| Compound | Space group | Case | Method | Remark | ΔE_sub [eV] |
|---|---|---|---|---|---|
| CuAu-type LiBi | - | germanium-for-bismuth substitution, 1 in 16 | AM05 | doubtful: it includes the strain energy of another functional's geometry | 0.6 |
| Ge | P-3m1 | Pd substituting for Ge, 1 in 36 | MACE-MPA-0 (machine-learned potential) | - | 0.3 |
| Ba6Ni5O15 | #155 | arsenic-for-nickel substitution (site 2 of 3), 1 in 5 | r²SCAN+rVV10 | doubtful: it includes the strain energy of another functional's geometry | -1.8 |
| CrPt6Ga | #123 | lead-for-gallium substitution, 1 in 4 | PET-OMat-S (machine-learned potential) | - | 1.6 |
| ordered Sn0.4Ge0.6 | #12 | indium-for-germanium substitution (site 2 of 3), 1 in 18 | DFT-LDA | doubtful: it includes the strain energy of another functional's geometry | 0.2 |
| GeSi8C | #160 | phosphorus-for-silicon substitution (site 1 of 8), 1 in 32 | PET-OMat-S (machine-learned potential) | - | -0.4 |
| GdNbO4 | C2/c | N substituting for O (3-fold site), 1 in 16 | r2SCAN meta-GGA | doubtful: it includes the strain energy of another functional's geometry | 5.4 |
| Ti5NbCo6 | #12 | iron-for-cobalt substitution (next to 5 Co, 2 Nb and 6 Ti), 1 in 12 | PET-OMat-S (machine-learned potential) | - | 0.2 |
| SrPt2CuSi2 | #164 | lead-for-silicon substitution, 1 in 8 | r²SCAN+SOC | doubtful: it includes the strain energy of another functional's geometry | 1.4 |
| PbCd3Se3Te | #25 | arsenic-for-tellurium substitution, 1 in 4 | r²SCAN+SOC | doubtful: it includes the strain energy of another functional's geometry | 1.5 |
| CoGa4Al | #140 | lead-for-aluminum substitution, 1 in 4 | GGA-PBEsol | - | 1.6 |
| La8Ge3Se5 | #166 | phosphorus-for-selenium substitution (site 1 of 3), 1 in 10 | r2SCAN meta-GGA | - | 1.0 |